Computed values

Cs2MnS2 (Ibam); r2SCAN; magnetic moment per atom 1.0 μB/atom
Co5IrMoW (Amm2); vdW-DF-cx; magnetic moment per atom 0.2 μB/atom
AsCMnNa3O7 (P21/m); PBEsol; magnetic moment per atom 0.4 μB/atom
CsCl-type CoSi; WC; magnetic moment per atom 0.2 μB/atom
L10 FeNi (P4/mmm), (110) facet, 8.7 Å thick; PBE; magnetic moment per atom 1.7 μB/atom
Al2CoRh (P4/mmm); WC; magnetic moment per atom 0.1 μB/atom
NiPt (R-3m), (10-10) facet, 5.4 Å thick; LDA; magnetic moment per atom 0.5 μB/atom
FeCoNi (Imm2), (010) surface, 3.5 Å film; PBEsol; magnetic moment per atom 1.8 μB/atom
FeNiPt (P3m1), (11-20) facet, 4.0 Å thick; LDA; magnetic moment per atom 1.4 μB/atom
CoNiPt, (001) thin film, t_film ≈ 13 Å, surface ∥ parent {0001}_hex, Au replacing the outermost Pt; WC; magnetic moment per atom 0.9 μB/atom
Fe2Ni3 (C2/m); PBEsol; magnetic moment per atom 1.4 μB/atom [lab value: Fe0.4Ni0.6 (alloy, Fm-3m): saturation moment per atom 1.45 μB]
CoFe2Ni (P4/mmm), (110) facet, 8.2 Å thick; PBE; magnetic moment per atom 2.0 μB/atom